Computed values

At the PBE level, tetragonal PtAs2 in I4/mmm shows a near-Fermi-level density of states (DOS, window half-width ≈ 0.2 eV) of 0.452 states/eV per atom and a mean Fermi speed of 6.891 10⁵ m/s. According to PBEsol, orthorhombic AgLiMn2O4 in Pmm2 (cell parameters taken from NaLiMn2O4) (remark: doubtful) has a near-Fermi-level density of states (DOS, window half-width ≈ 0.2 eV) of 0.143 states/eV per atom and a spin polarisation of the electronic states near the Fermi level of 46.61 %. According to PBE, a sheet of CrTe2 (+1.6% uniaxial strain along a shortest lattice vector, other dimensions held) has a near-Fermi-level density of states (DOS, window half-width ≈ 0.2 eV) of 0.589 states/eV per atom, a spin polarisation of the electronic states near the Fermi level of 67.68 % and a maximum atom-resolved spin moment of 2.699 μB. According to PBE, SnGe in Pmma (+2.25% shear strain between [100] and [010]) (remark: doubtful) has a near-Fermi-level density of states (DOS, window half-width ≈ 0.2 eV) of 0.117 states/eV per atom.